optB86b-vdW gives the (110) surface of TiVMoCo (P4mm) (8.5-Å-thick slab) a computed Eg of 0.00 eV.
HISS predicts that the (11-20) surface of BaOsF₆ (R-3m) (3.8-Å-thick slab) has a computed Eg of 3.41 eV.
HSE gives the (100) surface of AgHg2BSe4 (I-4) (14.4 Å film) a computed Eg of 0.90 eV.
HSE06@PBE gives Li₂AgI₃ (Cmc2₁) a computed Eg of 4.19 eV.
HSE gives the (10-10) surface of MoCo2 (P63/mmc) (8.0 Å film) a computed Eg of 0.00 eV.
HSE predicts that the (001) surface of V₁₀Mo (C2/m) (16.8-Å-thick slab) has a computed Eg of 0.00 eV.
HSE06+D3(BJ) predicts that a sheet of Hf4Se5Te3 (Pm) (1 layer) has a computed Eg of 0.54 eV.
r²SCAN+rVV10 predicts that the (11-20) surface of BaCo₂F₆ (P-31m) (8.0-Å-thick slab) has a computed Eg of 1.75 eV.